{"formula": "In2CrF5", "sg": "Cmcm", "xc": "PBE+U", "largest spin moment on one atom [μB]": 2.900}
{"formula": "Na2MnF4", "sg": "I4/mmm", "xc": "DFT-LDA", "largest spin moment on one atom [μB]": 4.727}